{"compound": "CuInTe2", "space_group": "R3m, rhombohedral", "measured": "CuInTe2 (I-42d): formation enthalpy = -107.1 kJ/mol", "method": "r2SCAN-L", "remark": "doubtful: it includes the strain energy of another functional's geometry", "enthalpy of formation [eV per atom]": -0.29}
{"compound": "PdTeBr2", "space_group": "P21/m", "method": "GAM", "remark": "doubtful: it includes the strain energy of another functional's geometry", "enthalpy of formation [eV per atom]": -0.32}
{"compound": "ScInSb2Te6", "space_group": "Imm2", "method": "SevenNet-l3i5 (machine-learned potential)", "enthalpy of formation [eV per atom]": -0.32}
{"compound": "CdNSe2S", "space_group": "P-1", "method": "vdW-DF-cx", "remark": "doubtful: it includes the strain energy of another functional's geometry", "enthalpy of formation [eV per atom]": 0.10}
{"compound": "CaNbP2", "space_group": "R-3m, rhombohedral", "method": "DFT-PBEsol", "enthalpy of formation [eV per atom]": -0.99}
{"compound": "Mg2BeHgZn2TeS5", "space_group": "P1, triclinic", "method": "DFT (LDA)", "remark": "doubtful: it includes the strain energy of another functional's geometry", "enthalpy of formation [eV per atom]": -0.92}
{"compound": "MgZn2SSe2", "space_group": "Cmc21, orthorhombic", "method": "DFT-HSE06", "enthalpy of formation [eV per atom]": -1.09}
{"compound": "Mg3IrNi2In3", "space_group": "P-62m", "method": "MACE-MPA-0 (machine-learned potential)", "enthalpy of formation [eV per atom]": -0.17}
{"compound": "ordered TaZrGe0.5Si0.5", "space_group": "P4mm, tetragonal", "method": "DFT-PBEsol", "enthalpy of formation [eV per atom]": -0.34}
{"compound": "Sc2N", "space_group": "P-3m1, trigonal", "method": "WC", "enthalpy of formation [eV per atom]": -1.36}
{"compound": "ordered Ga0.6Al0.4N", "space_group": "I-4m2, tetragonal", "method": "DFT-r2SCAN", "enthalpy of formation [eV per atom]": -1.03}
{"compound": "ordered In0.75Ga0.25Sb0.25As0.75", "space_group": "Amm2, orthorhombic", "method": "DFT-HSE06", "enthalpy of formation [eV per atom]": -0.33}
{"compound": "ordered CaAs0.5P3.5", "space_group": "P1, triclinic", "method": "TM", "enthalpy of formation [eV per atom]": -0.47}
{"compound": "CaGa2Bi2O7", "space_group": "R32, rhombohedral", "method": "SOGGA", "remark": "doubtful: it includes the strain energy of another functional's geometry", "enthalpy of formation [eV per atom]": -1.76}
{"compound": "SrCu5", "space_group": "F-43m, cubic", "method": "WC", "enthalpy of formation [eV per atom]": 0.10}
{"compound": "Sr2SeH2", "space_group": "P-3m1, trigonal", "method": "optB88-vdW", "enthalpy of formation [eV per atom]": -1.39}